* orthorhombic Pb2MgFeO4 [#47]: GGA-PBE calculated band gap 0.00 eV
* monoclinic CsNaH2O2 [#6]: GGA-PBE (remark: doubtful: it includes the strain energy of another functional's geometry) formation energy -1.24 eV/atom
* tetragonal Mg2ZnCdO4 [#115], +2% axial strain in the [110] direction: LAK calculated band gap 1.97 eV
* AlNbO4 [Imm2], +3% biaxial strain in the (001) plane, other dimensions held: GLLB-SC (remark: doubtful) hole mass (harmonic mean over directions) 2.071 m_e
* trigonal PbMgSeTe [#156]: GGA-PBE (remark: without LO-TO splitting) highest zone-center phonon 257 cm-1
* MoAg [Cmmm], +2.4% uniaxial strain along [100], other dimensions held: MACE-MPA-0 (machine-learned potential) lowest optical phonon at the zone centre (negative if imaginary) 81.35 cm⁻¹
* tetragonal Mn2OSe [#115]: GGA-PBEsol largest spin moment on one atom 3.709 μB
* rhombohedral SrSc2ZrO6 [#155]: rigid-ion Morse (force field) volume 12.8 Å³/atom